formula	case	method	remark	segregation energy from a substitutional site in bulk Al3Sc (negative if bound) [eV]
W_Al substitutional defect at the coincidence-site interface of Al$_{3}$Sc(111) and N-terminated WC-structured TaN(0001)	substituting on the most compressed Al site, one solute atom per 0.87 nm², matched at 1:4 surface cells, rotated by 0°, TaN strained by -1.6% and -1.6%	DFT (r2SCAN)	not checked against measurements; an idealized interface, with no sites tried inside the TaN; the solute has traded sites with a host atom; the solute relaxes over 1 Å off that site	-0.64